Simulation summary

* HfMoAs4 (hafnium molybdenum arsenide) (Cm, monoclinic), (010) surface plane, 6.7-Å-thick slab: PBEsol surface energy γ 1.64 J m-2
* GdRuPdSi2 (I-4m2), (100) surface, 4.1 Å film: SevenNet-l3i5 (machine-learned potential) surface energy γ 1.47 J m-2
* Cr(111) surface (Im-3m, cubic), 7.3-Å-thick slab: WC (remark: doubtful: it includes the strain energy of another functional's geometry) surface energy γ 3.82 J m-2; vs measured: Cr (bcc, Im-3m): mean surface energy = 2.2 J/m²
* Hf4ZrC2N3(010) surface (Imm2, orthorhombic), 9.2-Å-thick slab: PET-OMat-S (machine-learned potential) surface energy γ 1.30 J m-2